Computed values

Compound; Space group; System; Method; Remark; Electron effective mass [m_e]
AgBiCl₄; -; nanosheet, on the lattice of NaBiCl4; PBEsol; doubtful; 0.57
spinel CdIn2O4; Fd-3m; -; LDA; -; 0.16